{"formula": "melt-quenched amorphous InGaZnO4 (quench rate 270 K/ps)", "case": "Ga atom (neighbours O at 1.83, 1.86 and 1.93 Å; H at 1.59 Å; nearest metal Ga at 3.12 Å; 1.59 Å from the defect) at an O vacancy holding one H (charge +1; as H on metal; the missing O was bonded to 2 In, 1 Ga and 1 Zn; nearest metals Ga at 1.8 Å, Zn at 2.2 Å, In at 2.6 Å, In at 2.8 Å and Ga at 3.3 Å)", "xc": "LAK ΔSCF on r2SCAN geometries", "remark": "not checked against measurements; a learned potential made the glass; without the cell's charged background, about 0.2 eV higher per unit of positive charge", "XPS chemical shift ΔE_b of the Ga 2p level relative to its mean in the defect-free film [eV]": 0.17}